DFT results

| Formula | Space group | Functional | Remark | Electron band mass [m0] |
|---|---|---|---|---|
| antifluorite lithium sulphide | - | AM05 | - | 0.40 |
| ordered In$_{0.5}$Al$_{0.5}$Sb | P$\bar{4}$m2 | LDA | - | 0.03 |
| rock-salt CaSe | Fm-3m | TASK | - | 0.40 |
| Ga$_2$AlP$_3$ | I$\bar{4}$m2 | GGA-PBEsol | doubtful | 0.35 |